Computed values

SCAN predicts that monoclinic Fr2CuAgSO3 (Cm) (remark: doubtful: it includes the strain energy of another functional's geometry) has a mixing energy relative to Fr2CuAgO4 and Fr2CuAgS4 in the Amm2 structure of 49.58 meV per atom. r2SCAN predicts that trigonal Sn2GeSi5 (P3m1) (biaxially strained by -1.6% in the (0001) plane) has a calculated bandgap of 0.00 eV. PBEsol gives orthorhombic Ca3In2Ga (Cmmm) a B0 of 39 GPa. PBEsol+DMFT predicts that η-Ti3N2 (R-3m) has a largest paramagnetic-state d-shell local moment at long times of 0.095 Bohr magnetons, a largest unscreened (instantaneous) d-shell local moment of 1.523 Bohr magnetons and a mass enhancement m*/m of 1.170.